* the reaction CH2CHCHCH2* + O* → CH2CHCCH2* + OH* on Ir(111): harmonic transition-state theory on rev-vdW-DF2 (remark: this method missed its lab check on barriers; a lower path, on which other bonds change too, may exist) log10 of the forward rate constant in s⁻¹ at 200 °C, per site at unit coverages -2.3, log10 of the forward rate constant in s⁻¹ at 300 °C, per site at unit coverages 0.4, log10 of the forward rate constant in s⁻¹ at 400 °C, per site at unit coverages 2.3, log10 of the site-normalized backward rate constant in s⁻¹ at unit coverages, 300 °C -0.7